Crystal; Symmetry; Method; Formation energy [eV atom⁻¹]
Pd3WSe5; R3, rhombohedral; PBEsol; -0.08